According to r2SCAN meta-GGA, BiSbF6 [Pmn21] has a K_0 of 20 GPa.